DFT results

## Ca2OF2 [Cmmm], at 4.5 GPa
PBE+D3 results
remark: doubtful
directionally averaged hole effective mass (harmonic mean): 2.578 m_e

## GeSi₂N₄ [R3m, no. 160]
TPSS results
directionally averaged hole effective mass (harmonic mean): 0.864 m_e

## Hf₂ZrTiS₈ [P4̄2m, no. 111]
PBE results
remark: doubtful
directionally averaged hole effective mass (harmonic mean): 0.849 m_e

## WMo₃S₈ [Pmm2, no. 25]
rev-vdW-DF2 results
directionally averaged hole effective mass (harmonic mean): 0.763 m_e

## Zn₂GeSiN₄ [Pc, no. 7], +1.5% biaxial strain parallel to (001)
PBEsol results
directionally averaged hole effective mass (harmonic mean): 1.078 m_e
strain energy per atom: 5.624 meV atom⁻¹
half-trace of the in-plane stress tensor (compression negative): 5.659 GPa

## KLi₂AuO₂ [I4mm, no. 107]
PBEsol results
remark: doubtful
directionally averaged hole effective mass (harmonic mean): 1.919 m_e

## hexagonal diamond Si [P63/mmc]
LDA results
remark: doubtful: the gap is so narrow that the bands may be inverted
directionally averaged hole effective mass (harmonic mean): 0.266 m_e
measured: Si (Fd-3m): hole mass 0.49 m_e (300 K)

## Zn₄TeSe₃ [P4̄3m, no. 215], P = 8 GPa
PBE results
directionally averaged hole effective mass (harmonic mean): 0.228 m_e

## La₃Al₃N₂O₆ [Cm, no. 8]
PBEsol results
directionally averaged hole effective mass (harmonic mean): 3.691 m_e

## CdZnGe2O6 [R3]
PBE results
remark: doubtful
directionally averaged hole effective mass (harmonic mean): 2.872 m_e

## LaYSc2O6 [I-42m]
PBE results
remark: doubtful
directionally averaged hole effective mass (harmonic mean): 1.028 m_e

## CaCd₂P₂ [P3̄m1, no. 164], -1% biaxial strain parallel to (0001)
PBE+D3 results
directionally averaged hole effective mass (harmonic mean): 0.187 m_e

## Zn4STe2Se [Pmm2]
LDA results
directionally averaged hole effective mass (harmonic mean): 0.207 m_e

## Ga₅Al₃Se₈ [P3m1, no. 156], +2% biaxial strain parallel to (0001)
PBEsol+D3(BJ) results
directionally averaged hole effective mass (harmonic mean): 0.274 m_e

## CdHgBr₄ [P4̄m2, no. 115]
PBE+D3 results
directionally averaged hole effective mass (harmonic mean): 0.817 m_e

## Mg₂GeSiO₆ [R3, no. 146], +1% biaxial strain parallel to (0001), zero out-of-plane strain
PBE results
directionally averaged hole effective mass (harmonic mean): 2.374 m_e

## YNbO₄ [Cmmm, no. 65]
mBJ results
directionally averaged hole effective mass (harmonic mean): 2.748 m_e

## SnSi4C5 [P3m1], +4.5% uniaxial strain along [11-20]
GFN1-xTB (tight binding) results
directionally averaged hole effective mass (harmonic mean): 1.051 m_e
strain energy per atom: 23.68 meV atom⁻¹
axial stress under uniaxial loading (tensile positive): 14.16 GPa

## CuZn2GaS4 [I-42m], +1% uniaxial strain along [001]
PBE+D3(BJ) results
directionally averaged hole effective mass (harmonic mean): 0.442 m_e

## Ga2SeS [P63mc], -1% biaxial strain in the (0001) plane
PBEsol+D3(BJ) results
directionally averaged hole effective mass (harmonic mean): 0.299 m_e
strain energy per atom: 2.075 meV atom⁻¹
half-trace of the in-plane stress tensor (compression negative): -1.379 GPa

## Pb₂ZrSnSe₆ [Cm, no. 8]
PBEsol results
directionally averaged hole effective mass (harmonic mean): 0.814 m_e

## cubic NaTaO₃ [Pm3̄m, no. 221]
LDA+SOC results
remark: doubtful
directionally averaged hole effective mass (harmonic mean): 1.597 m_e

## α-NaS [P-62m], -1% biaxial strain in the (0001) plane
LDA results
directionally averaged hole effective mass (harmonic mean): 1.002 m_e

## Sn₇ZnO₈ [Pmm2, no. 25], -1.5% biaxial strain parallel to (001), zero out-of-plane strain
PBE+D3(BJ) results
directionally averaged hole effective mass (harmonic mean): 1.775 m_e
strain energy per atom: 4.649 meV atom⁻¹
half-trace of the in-plane stress tensor (compression negative): -2.649 GPa